crystal & space group & theory & remark & formation energy [eV/atom] & lab value \\
\hline
tin bismuth tantalum oxide (Sn$_2$BiTaO$_6$) & Fm-3m & r²SCAN & - & -1.5 & - \\
strontium titanium niobium oxide (Sr$_2$TiNbO$_6$) & P4/mmm & MS2 & doubtful: it includes the strain energy of another functional's geometry & -3.1 & - \\
Ti2NbMoC4 & R3m & optB88-vdW & - & -0.7 & - \\
intermetallic CdIn & Cmmm & rev-vdW-DF2 & - & 0.0 & - \\
titanium zirconium oxide (TiZrO$_4$) & P4/nbm & MACE-MPA-0 (machine-learned potential) & - & -3.3 & TiZrO4 (Pbcn): formation enthalpy = -2024.1 kJ/mol (298 K) \\
GeSi3O8 & R3m & r²SCAN & - & -2.6 & - \\
tantalum molybdenum nitride (TaMoN$_2$) & Pmm2 & r²SCAN & doubtful: it includes the strain energy of another functional's geometry & -0.9 & - \\
intermetallic SrEuSn$_3$ & Pnna & PBE+U & - & -0.5 & - \\
TaWSe4 & P-6m2 & PBEsol & doubtful: it includes the strain energy of another functional's geometry & -0.7 & - \\
manganese zinc indium carbide (Mn$_6$ZnInC$_2$) & P4/mmm & PBE & doubtful: it includes the strain energy of another functional's geometry & 0.0 & - \\
Pb$_4$C$_3$Ge & P-4m2 & PBE+D3(BJ) & - & 1.3 & - \\
zirconium niobium nitride (Zr$_6$NbN$_7$) & R-3m & AM05 & doubtful: it includes the strain energy of another functional's geometry & -2.0 & - \\
Zr2Zn & I4/mmm & PBE & doubtful: it includes the strain energy of another functional's geometry & -0.2 & - \\
CoSb2O6 & P42/mnm & PBE+U & - & -1.8 & - \\
intermetallic HfAu$_2$ & I4/mmm & PBEsol & - & -0.6 & - \\
Mn3RhN & Pm-3m & PET-OMat-S (machine-learned potential) & - & -0.3 & - \\
Zn$_3$CSe & Pmmm & MACE-MPA-0 (machine-learned potential) & - & 0.3 & - \\
intermetallic Fe$_2$PtNi$_2$ & I4mm & PET-OMat-S (machine-learned potential) & - & -0.1 & - \\
tantalum niobium carbide (Ta$_3$NbC$_4$) & Pm-3m & AM05 & - & -0.7 & - \\
hafnium chromium nitride (HfCrN$_2$) & P-6 & PBE & - & -1.0 & - \\
Mg$_4$SSe$_3$ & P3m1 & AM05 & - & -1.2 & - \\
yttrium indium oxide (YInO$_3$) & R32 & WC & doubtful: it includes the strain energy of another functional's geometry & -2.6 & - \\
intermetallic Fe$_2$Cu$_2$InAl & P-6m2 & PBE & - & 0.1 & - \\
tin lead zirconium oxide (SnPbZr$_2$O$_6$) & Pmm2 & LDA & - & -2.7 & - \\
tin platinum sulfide (SnPtS$_4$) & P2/m & SevenNet-l3i5+D3(BJ) (machine-learned potential) & - & -0.5 & - \\
hafnium zirconium oxide (Hf$_2$ZrO$_6$) & P-3m1 & optB88-vdW & doubtful: it includes the strain energy of another functional's geometry & -3.8 & - \\
Ba2PbSn3O9 & P4/mmm & SevenNet-0 (machine-learned potential) & - & -1.9 & - \\
14H-SiC & - & LDA & doubtful: it includes the strain energy of another functional's geometry & -0.2 & SiC (phase not stated): formation enthalpy = -65.3 kJ/mol (298 K, marked uncertain) \\
zirconium hafnium oxide (Zr$_3$HfO$_8$) & R-3m & r²SCAN & doubtful: it includes the strain energy of another functional's geometry & -3.8 & - \\
Tl$_{12}$NFBr$_8$ & P4/m & PW91 & doubtful: it includes the strain energy of another functional's geometry & -0.7 & - \\
yttrium scandium indium nitride (YScIn$_2$N$_4$) & R-3m & PET-MAD-S 1.6 (machine-learned potential) & - & -1.0 & - \\
indium cadmium manganese chloride (In$_2$CdMnCl$_6$) & R3 & MACE-MPA-0 (machine-learned potential) & doubtful: it relaxed to a cell whose proportions differ from the given one's by over 8% & -1.1 & - \\